{"compound": "YNi3Si", "space_group": "P4mm", "method": "r²SCAN", "Y 4d orbital occupancy per atom": 2.2, "barycentre of the filled part of the Y 4d band referenced to the Fermi energy [eV]": -2.77, "Ni 3d orbital occupancy per atom": 8.9, "barycentre of the filled part of the Ni 3d band referenced to the Fermi energy [eV]": -2.11, "Si 3p orbital occupancy per atom": 3.1, "barycentre of the filled part of the Si 3p band referenced to the Fermi energy [eV]": -3.91}
{"compound": "ClIPa", "space_group": "C2/m, No. 12", "method": "r²SCAN+rVV10", "Cl 3p orbital occupancy per atom": 5.2, "occupied Cl 3p band centre relative to the VBM [eV]": -5.44}
{"compound": "Nb8RhTa2", "space_group": "C2/m, No. 12", "method": "r²SCAN", "Ta 5d orbital occupancy per atom": 4.0, "barycentre of the filled part of the Ta 5d band referenced to the Fermi energy [eV]": -1.71, "Nb 4d orbital occupancy per atom": 4.2, "barycentre of the filled part of the Nb 4d band referenced to the Fermi energy [eV]": -1.83, "Rh 4d orbital occupancy per atom": 8.1, "barycentre of the filled part of the Rh 4d band referenced to the Fermi energy [eV]": -3.20}
{"compound": "RhRu2V", "space_group": "P4/mmm, No. 123", "method": "r²SCAN", "V 3d orbital occupancy per atom": 3.8, "barycentre of the filled part of the V 3d band referenced to the Fermi energy [eV]": -2.14, "Ru 4d orbital occupancy per atom": 7.2, "barycentre of the filled part of the Ru 4d band referenced to the Fermi energy [eV]": -2.87, "Rh 4d orbital occupancy per atom": 8.2, "barycentre of the filled part of the Rh 4d band referenced to the Fermi energy [eV]": -3.25}
{"compound": "MoTiZr", "space_group": "Imma, No. 74", "method": "r²SCAN", "Zr 4d orbital occupancy per atom": 3.1, "barycentre of the filled part of the Zr 4d band referenced to the Fermi energy [eV]": -1.18, "Ti 3d orbital occupancy per atom": 2.8, "barycentre of the filled part of the Ti 3d band referenced to the Fermi energy [eV]": -1.19, "Mo 4d orbital occupancy per atom": 5.5, "barycentre of the filled part of the Mo 4d band referenced to the Fermi energy [eV]": -1.74}
{"compound": "Pb2Cm2O7", "space_group": "Fd-3m, No. 227", "method": "r²SCAN", "Pb 6s orbital occupancy per atom": 0.9, "occupied Pb 6s band centre relative to the VBM [eV]": -7.64, "Pb 6p orbital occupancy per atom": 0.9, "occupied Pb 6p band centre relative to the VBM [eV]": -4.11, "occupation number n_6d per Cm atom": 1.1, "centre of the filled Cm 6d band with respect to the valence band maximum [eV]": -3.21}
{"compound": "B4Ru4Yb", "space_group": "I4_1/acd, No. 142", "method": "r²SCAN", "B 2p orbital occupancy per atom": 2.4, "barycentre of the filled part of the B 2p band referenced to the Fermi energy [eV]": -4.31}
{"compound": "HgIn2S3Te", "space_group": "P1, No. 1", "method": "r²SCAN+rVV10", "Hg 5d orbital occupancy per atom": 9.9, "occupied Hg 5d band centre relative to the VBM [eV]": -6.43, "In 5s orbital occupancy per atom": 1.0, "occupied In 5s band centre relative to the VBM [eV]": -6.18, "In 5p orbital occupancy per atom": 1.6, "Te 5s orbital occupancy per atom": 1.8}
{"compound": "ZnInSn2", "space_group": "P4/mmm", "method": "r²SCAN", "Zn 3d orbital occupancy per atom": 10, "barycentre of the filled part of the Zn 3d band referenced to the Fermi energy [eV]": -7.61, "In 5s orbital occupancy per atom": 1.5, "barycentre of the filled part of the In 5s band referenced to the Fermi energy [eV]": -4.31, "In 5p orbital occupancy per atom": 1.6, "barycentre of the filled part of the In 5p band referenced to the Fermi energy [eV]": -4.16}
{"compound": "C26H20Mn2N4O12P2", "space_group": "P-1, No. 2", "method": "r²SCAN+rVV10", "C 2p orbital occupancy per atom": 2.5, "occupied C 2p band centre relative to the VBM [eV]": -6.03, "P 3p orbital occupancy per atom": 1.1, "occupied P 3p band centre relative to the VBM [eV]": -7.32, "O 2p orbital occupancy per atom": 4.9, "occupied O 2p band centre relative to the VBM [eV]": -5.00}
{"compound": "AgAt6Cs2In", "space_group": "Fm-3m, No. 225", "method": "r²SCAN+rVV10", "Cs 5p orbital occupancy per atom": 6.0, "barycentre of the filled part of the Cs 5p band referenced to the Fermi energy [eV]": -8.05, "Ag 4d orbital occupancy per atom": 9.9, "barycentre of the filled part of the Ag 4d band referenced to the Fermi energy [eV]": -3.62, "In 5s orbital occupancy per atom": 1.2, "barycentre of the filled part of the In 5s band referenced to the Fermi energy [eV]": -5.35}
{"compound": "LaNi2Zn9", "space_group": "I4_1/amd, No. 141", "method": "r²SCAN", "La 5d orbital occupancy per atom": 3.1, "barycentre of the filled part of the La 5d band referenced to the Fermi energy [eV]": -2.23, "La 4f orbital occupancy per atom": 0.2, "barycentre of the filled part of the La 4f band referenced to the Fermi energy [eV]": -1.46, "Ni 3d orbital occupancy per atom": 9.1, "barycentre of the filled part of the Ni 3d band referenced to the Fermi energy [eV]": -1.67}